Computed values

Formula; Symmetry; Functional; Remark; Result
SnPb2ZnSeTe3; Pm; rev-vdW-DF2; -; ΔH_f -0.36 eV per atom
Rh2Cu3; I4/mmm; SOGGA; -; mean atomic volume 12.2 Å³/atom
TaWAs2; Imm2; r²SCAN; -; bulk modulus B 203 GPa
CaEr2S3; P-3m1; PET-OMat-S (machine-learned potential); -; bulk modulus B 80 GPa
HfAl5; Cmmm; r²SCAN; -; "lattice parameter along the a axis 4.023 Å; b-axis length 12.58 Å; c 3.951 Å; calculated density 5.205 g/cm3; mean NN distance 2.820 Å; min. Hf–1NN distance 2.819 Å"
Ta3Ru; P4/mmm; HSE; -; "DOS within ~0.2 eV of E_F 0.267 states/eV per atom; mean magnitude of the group velocity on the Fermi surface 8.187 10⁵ m/s"
Zn3HgSSeTe2; Cm; HSE; -; calculated band gap 1.28 eV
Co3PtAl4; R3; TM; doubtful: it includes the strain energy of another functional's geometry; alloy formation enthalpy from the P213 parent compounds PtAl and CoAl 5.205 meV per atom